First-principles data

Crystal; Space group; Case; Theory; Remark; Result
VCl2; C2/m; -3% biaxial strain in the (001) plane; r2SCAN+rVV10; -; largest atomic spin magnetic moment 2.532 μB
V2Cr2W2Si5; Ibam; -; DFT-PBE; -; largest atomic spin magnetic moment 0.550 μB
huntite-type B₄Fe₃LaO₁₂; -; +0.75% biaxial strain in the (0001) plane; PBEsol+U; not the ground state; largest atomic spin magnetic moment 4.255 μB
MnHg2S3; I-4m2; -; r2SCAN+rVV10; -; largest atomic spin magnetic moment 4.026 μB
HfNbO₈Ti₂; P422; -; DFT-PBEsol; -; largest atomic spin magnetic moment 0.552 μB
NiBrI; R3m; +1% biaxial strain in the (0001) plane; DFT (LDA); -; largest atomic spin magnetic moment 1.211 μB
Ce₃Cl₃O₆Ta; P6₃/m; +1.6% biaxial strain in the (0001) plane; DFT-PBEsol; -; "largest atomic spin magnetic moment 0.662 μB; elastic strain energy 4.477 meV/atom; average of the two in-plane principal stresses (tension taken as positive) 3.222 GPa"
F₈SbV; C2/m; -; PBE+D3(BJ); -; largest atomic spin magnetic moment 0.989 μB
Cs₂F₄Fe; I4/mmm; -; PBE+U; -; largest atomic spin magnetic moment 3.770 μB
BaCa₃F₁₆Mn₄; Cm; -; PBE+U; -; largest atomic spin magnetic moment 4.670 μB
AgCrZrTe4; P2/m; -; HSEsol; -; largest atomic spin magnetic moment 3.435 μB
FeO₆RbV; Imma; -; HSEsol; -; largest atomic spin magnetic moment 2.422 μB
W6Mn11B5; C2/m; -; DFT-PBE; -; largest atomic spin magnetic moment 2.090 μB
ScAgCrO4; Imma; -; DFT (r2SCAN); -; largest atomic spin magnetic moment 2.540 μB
S₇SeSn₂V₂; P3m1; -; LDA+U; -; largest atomic spin magnetic moment 1.499 μB
SeTeV; -; sheet, +3% uniaxial strain along a shortest lattice vector, other dimensions held; DFT-PBE; -; "largest atomic spin magnetic moment 1.088 μB; elastic strain energy 6.482 meV/atom; σ2D (uniaxial, tensile positive) 1.984 N/m"